Calculated properties

* aluminum nitride, Mg_Al–Ti_Al, charge +1, spin 1/2, about Cs symmetry, nucleus: Al with 4 N at 1.87 to 1.91 Å, 1.91 Å from the atom with the most spin: PBEsol on HSE06 geometries (remark: the isotropic part lacks core polarization) isotropic ²⁷Al hyperfine coupling a -15.6 MHz, axial ²⁷Al hyperfine coupling b (A∥ = a + 2b) 0.71 MHz
* alpha-Al2O3 (space group R-3c), C on O's site next to C on O's site, charge -1, spin 1/2, about C1 symmetry, nucleus: Al with 5 O at 1.87 to 2.05 Å and 1 C at 1.92 Å, 2.76 Å from the atom with the most spin: HSE (remark: the isotropic part lacks core polarization) isotropic ²⁷Al hyperfine coupling a 174 MHz, axial ²⁷Al hyperfine coupling b (A∥ = a + 2b) 8.92 MHz